DFT results

Ti<sub>2</sub>VIr<sub>2</sub>CuGa<sub>2</sub> (P-4m2)
functional: HSE06
net spin moment: 0.26 Bohr magnetons per atom

Sb<sub>3</sub>Al<sub>2</sub>P<sub>3</sub>As<sub>2</sub> (Imm2)
functional: r2SCAN
DOS within ~0.2 eV of E<sub>F</sub>: 0.263 states/eV per atom

Sn<sub>3</sub>S<sub>4</sub>Te<sub>2</sub> (P-3m1)
functional: r²SCAN+rVV10
frequency of the lowest Γ-point optical mode (negative values denote imaginary frequencies): 18.92 cm⁻¹

Ag3PS4 (Pmn21), +1.5% biaxial strain in the (001) plane, other dimensions held
functional: HSE06
mean NN distance: 2.252 Å
shortest P–X distance (X in the first shell): 2.053 Å
maximum first-shell bond length around phosphorus: 2.070 Å